DFT results

formula; space group; case; method; remark; result
ordered Y2In0.5Al0.5; P-6m2, no. 187; -; r2SCAN+SOC; -; calculated band gap 0.00 eV
Hf2ZrTiSi2; Fmm2; -; PBEsol; -; "density of states within about 0.2 eV of the Fermi level 0.487 states/eV per atom; shear modulus (Hill average) 98.64 GPa; Young's modulus (Hill average) 240.7 GPa; Drude plasma energy (mean over directions) 3.336 eV; resistivity times mean free path, ρλ (mean over directions) 18.52 10⁻¹⁶ Ω m²; Poisson's ratio (Hill average) 0.220"
PdNi2Ga intermetallic; P4/mmm, no. 123; -; HSEsol; -; "density of states within about 0.2 eV of the Fermi level 0.237 states/eV per atom; spin polarisation near the Fermi level -3.30 %; largest spin moment on one atom 0.740 μB"
magnesium gold zinc selenide MgAuZn2Se4; I-42m, no. 121; biaxially strained by +2.4% in the (001) plane; HISS; -; lowest optical phonon at the zone centre (negative if imaginary) -46.56 cm⁻¹
NaSnP; R3m; -; MACE-MPA-0 (machine-learned potential); -; lowest optical phonon at the zone centre (negative if imaginary) 101.5 cm⁻¹
potassium sodium lutetium fluoride K2NaLuF6; I4/m, no. 87; -; SG4; -; calculated band gap 5.70 eV
NbRh intermetallic; P4/mmm, no. 123; sheared by +3.6% between the [100] and [001] axes; HISS; without LO-TO splitting; highest zone-center phonon 234 cm⁻¹
YCuOS; P4/nmm, no. 129; -; r²SCAN; -; hole mass (harmonic mean over directions) 0.888 m_e